| formula | system | theory | remark | theoretical thin-slab bandgap (before the etch step, surface states included) [eV] | theoretical E_gap (thin slab, incl. surface states, TS) [eV] | theoretical Eg of the thin slab with adsorbed products, surface states included [eV] |
|---|---|---|---|---|---|---|
| Si(111), with one H on each top Si atom | etch step (*Si)3Si(NH2) + HF(g) → (*Si)2SiF(NH2) + *SiH (HF breaking the Si-Si back bond), 1.15 nm² cell | r²SCAN+rVV10 | its k-points omit Γ, so the gap may be too wide | 1.43 | 1.42 | 1.39 |